Simulation summary

Formula	System	Method	Remark	⁷⁵As principal hyperfine coupling constant of smallest magnitude [MHz]	Principal HFCC A(⁷⁵As), intermediate in magnitude [MHz]	Arsenic-75 hyperfine tensor eigenvalue with the largest absolute value [MHz]
GaAs	vanadium incorporated on the gallium sublattice, charge -1, spin 3/2, about C3v symmetry, nucleus: As with 4 Ga at 2.44 to 2.45 Å, 6.08 Å from the atom with the most spin, mean of 3 alike	HSE06 hybrid DFT	the isotropic part lacks core polarization; in a test radical the isotropic part was over 25% off the all-electron value	9.41	9.93	10.0
GaN	beryllium-arsenic pair (Be(Ga)–As(N)), charge 0, spin 1/2, about Cs symmetry, nucleus: As with 1 Be at 2.28 Å and 3 Ga at 2.29 to 2.30 Å, part of the defect and with the most spin	HSE06 hybrid DFT	the isotropic part lacks core polarization; in a test radical the isotropic part was over 25% off the all-electron value	5.87	6.18	597